crystal, space group, system, method, remark, result
cubic Pd1 Zn7, Fm-3m, "Al at the Zn position (next to 12 Zn), 1/28 substitution", BEEF-vdW, -, density of states within about 0.4 eV of the Fermi energy 0.290 states/eV per atom
orthorhombic Al4 Ca2 Cu1 Ga3, C222, "In at the Ga position (5-fold site), 1/9 substitution", r2SCAN+SOC, -, density of states within about 0.4 eV of the Fermi energy 0.251 states/eV per atom
hexagonal Ga2 Hf6 Ru1, P-62m, "neutral Ga vacancy defect, supercell of 27 atoms", r2SCAN, -, density of states within about 0.4 eV of the Fermi energy 0.941 states/eV per atom
orthorhombic Ga6 Ti5 V1, Immm, "neutral Ga vacancy defect (next to 4 Ga, 6 Ti and 2 V), supercell of 36 atoms", LDA, -, density of states within about 0.4 eV of the Fermi energy 0.758 states/eV per atom
hexagonal Ba1 Ni3 Zn2, P6/mmm, "Ga at the Zn position, 25% Ga-doped", OFR2, -, density of states within about 0.4 eV of the Fermi energy 0.510 states/eV per atom
monoclinic C1 N1 Nb1 Ti1, C2/m, "Mn at the Ti position (next to 5 C and 1 N), 1/12 substitution", PBEsol, -, density of states within about 0.4 eV of the Fermi energy 0.397 states/eV per atom; DOS spin polarization near E_F 1.25 %; total spin moment m_s of the cell 2.292 μ_B; max. atomic spin moment m_s 1.912 μ_B
Sc8GeAs5, I-4, "Sb substituting for As (site 1 of 2), 1 in 10", SCAN+rVV10, -, density of states within about 0.4 eV of the Fermi energy 0.837 states/eV per atom
gamma′-TaCo3, -, "Be at the Co position, 4.17% Be-doped", r2SCAN, -, density of states within about 0.4 eV of the Fermi energy 0.778 states/eV per atom
orthorhombic Ag1 B4 Ni7, Amm2, long dopant–dopant distance, r2SCAN, -, density of states within about 0.4 eV of the Fermi energy 0.538 states/eV per atom; pair interaction energy E_int (negative values indicate attraction) -0.270 eV
trigonal Ba2 Ga3 Mg6, P31m, "neutral Mg on the Ba site, supercell of 33 atoms", HSE06, doubtful: the cell's symmetry or starting geometry may have kept it from a lower structure, density of states within about 0.4 eV of the Fermi energy 0.501 states/eV per atom
hexagonal Al3 Ta4, P6/mmm, -, mBEEF, -, density of states within about 0.4 eV of the Fermi energy 0.740 states/eV per atom
monoclinic As4 Fe2 Hf7 Ni2 Zr1, Cm, -, BEEF-vdW, -, density of states within about 0.4 eV of the Fermi energy 0.723 states/eV per atom
tetragonal Ca2 Cu1 Ge3 Pt4, P-4m2, "neutral Ge vacancy defect (5-fold site), supercell of 30 atoms", r2SCAN, -, density of states within about 0.4 eV of the Fermi energy 0.457 states/eV per atom
cubic Fe13 Si3, Pm-3m, "neutral Si vacancy defect, supercell of 32 atoms", PBEsol, -, density of states within about 0.4 eV of the Fermi energy 0.978 states/eV per atom; DOS spin polarization near E_F 3.09 %; total spin moment m_s of the cell 50.22 μ_B; max. atomic spin moment m_s 2.400 μ_B
monoclinic Cr1 Rh1 Ta1 V3, Pm, -, r2SCAN, -, density of states within about 0.4 eV of the Fermi energy 0.689 states/eV per atom; ΔH_mix relative to V4CrRh (Cmmm) and Ta4CrRh (Cmmm) 30.82 meV per atom
Mg4Ce2PtCu, Amm2, -, HSE06, -, density of states within about 0.4 eV of the Fermi energy 0.439 states/eV per atom; DOS spin polarization near E_F 2.88 %; max. atomic spin moment m_s 1.002 μ_B